First-principles data

- WAl₄ in Cm, Sn_W (11-fold site), on 1 of 6 sublattice sites: DFT (r2SCAN) lattice constant a 5.308 Å, cell length b 17.80 Å, unit cell dimension c 5.252 Å, average distance from the dopant site to its 11 nearest neighbors 2.924 Å, ΔV_atom/V_atom 2.911 %